Calculated properties

3C-SiC (F4̄3m, cubic), Cu at the Si position (Cu_Si)
functional: HSE
remark: a charge may not be stable; this method missed its lab check
lowest charge state that is stable: -2 e